First-principles data

crystal & system & functional & length of the shortest nickel–aluminum bond [angstrom] & longest Ni–Al bond [angstrom] & shortest Ni–Ni bond length [angstrom] & max. Ni-Ni bond distance [angstrom] & shortest Ni–C bond length to the adsorbate [angstrom] & largest Ni(surface)–C(adsorbate) bond distance [angstrom] \\
\hline
bare NiAl(110) & surface Ni atom (bonded to 6 Al and 4 Ni, and to 2 C of the adsorbate; 0.1 Å above the adsorbate-free surface's top heavy atom; one of 2 alike) beside intact adsorbed C2H2, coverage 1.08 per nm² & r2SCAN+rVV10 & 2.46 & 2.61 & 2.84 & 2.99 & 2.08 & 2.09 \\